compound & symmetry & theory & result \\
\hline
Sc3MgZr2 & P4/mmm & r²SCAN & interband ε2 (0.5 eV) 87; interband ε2 (0.75 eV) 55; interband ε2 (1 eV) 42; interband ε2 (1.25 eV) 28; interband ε2 (1.5 eV) 21; interband ε2 (2 eV) 18 \\
Sr2ScMg3Sn4 & No. 115 & r²SCAN & interband ε2 (0.5 eV) 17; interband ε2 (0.75 eV) 5.5; interband ε2 (1 eV) 4.2; interband ε2 (1.25 eV) 6.6; interband ε2 (1.5 eV) 12; interband ε2 (2 eV) 17 \\
Sr2Bi4Sb & No. 69 & r²SCAN+rVV10 & interband ε2 (0.5 eV) 130; interband ε2 (0.75 eV) 52; interband ε2 (1 eV) 34; interband ε2 (1.25 eV) 24; interband ε2 (1.5 eV) 16; interband ε2 (2 eV) 7.1 \\
Ca4In3Ge & No. 123 & r²SCAN & interband ε2 (3 eV) 8.5; interband ε2 (5 eV) 4.3 \\
Ba2Pd2Ag15 & No. 166 & r²SCAN & interband ε2 (3 eV) 5.6; interband ε2 (5 eV) 4.2 \\
LaIn & No. 123 & r²SCAN & interband ε2 (3 eV) 9.1; interband ε2 (5 eV) 7.3 \\
SrZrPt2 & No. 123 & r²SCAN & interband ε2 (3 eV) 8.5; interband ε2 (5 eV) 11 \\
Ca2HfZrAs4 & No. 10 & r²SCAN & interband ε2 (3 eV) 6.3; interband ε2 (5 eV) 11 \\
YbAuGaAl2 & No. 107 & r²SCAN & interband ε2 (3 eV) 18; interband ε2 (5 eV) 6.1 \\
ordered YSb0.5P0.5 & No. 166 & r²SCAN+rVV10 & interband ε2 (3 eV) 9.8; interband ε2 (5 eV) 8.7 \\
SmCd2 & No. 191 & r²SCAN & interband ε2 (0.5 eV) 24; interband ε2 (0.75 eV) 22; interband ε2 (1 eV) 26; interband ε2 (1.25 eV) 21; interband ε2 (1.5 eV) 24; interband ε2 (2 eV) 11 \\
La4SiTeS2 & No. 10 & r²SCAN+rVV10 & interband ε2 (0.5 eV) 17; interband ε2 (0.75 eV) 9.4; interband ε2 (1 eV) 5.8; interband ε2 (1.25 eV) 6.5; interband ε2 (1.5 eV) 7.5; interband ε2 (2 eV) 5.6 \\
Nb2Ni2Rh & No. 127 & r²SCAN & interband ε2 (3 eV) 34; interband ε2 (5 eV) 12 \\
Sr4IrAu & No. 123 & r²SCAN & interband ε2 (0.5 eV) 39; interband ε2 (0.75 eV) 31; interband ε2 (1 eV) 27; interband ε2 (1.25 eV) 24; interband ε2 (1.5 eV) 22; interband ε2 (2 eV) 12 \\
BaLaAu2Sb2 & P63/mmc & r²SCAN+rVV10 & interband ε2 (0.5 eV) 4.6; interband ε2 (0.75 eV) 4.3; interband ε2 (1 eV) 5.7; interband ε2 (1.25 eV) 13; interband ε2 (1.5 eV) 22; interband ε2 (2 eV) 11 \\
LaRhIrGa2 & No. 119 & r²SCAN & interband ε2 (0.5 eV) 31; interband ε2 (0.75 eV) 25; interband ε2 (1 eV) 22; interband ε2 (1.25 eV) 24; interband ε2 (1.5 eV) 24; interband ε2 (2 eV) 22 \\
BaRhIrAs2 & No. 119 & r²SCAN & interband ε2 (3 eV) 11; interband ε2 (5 eV) 7.1 \\
Y2Au4Ga3Ge & No. 115 & r²SCAN & interband ε2 (0.5 eV) 45; interband ε2 (0.75 eV) 35; interband ε2 (1 eV) 22; interband ε2 (1.25 eV) 19; interband ε2 (1.5 eV) 21; interband ε2 (2 eV) 15 \\
Y2NiAs2 & No. 194 & r²SCAN & interband ε2 (3 eV) 9.9; interband ε2 (5 eV) 9.8 \\
Y2Au2Pb & No. 136 & r²SCAN & interband ε2 (3 eV) 11; interband ε2 (5 eV) 5.4 \\
BaSr3Pd & No. 65 & r²SCAN+rVV10 & interband ε2 (0.5 eV) 53; interband ε2 (0.75 eV) 47; interband ε2 (1 eV) 29; interband ε2 (1.25 eV) 19; interband ε2 (1.5 eV) 13; interband ε2 (2 eV) 7.7 \\
Co2AuSn4 & R-3m & r²SCAN & interband ε2 (0.5 eV) 41; interband ε2 (0.75 eV) 26; interband ε2 (1 eV) 24; interband ε2 (1.25 eV) 21; interband ε2 (1.5 eV) 21; interband ε2 (2 eV) 21 \\
HfAu2Zn8 & No. 71 & r²SCAN & interband ε2 (3 eV) 16; interband ε2 (5 eV) 5.0 \\
Sc3Ni2Al7 & No. 166 & r²SCAN & interband ε2 (3 eV) 16; interband ε2 (5 eV) 9.6 \\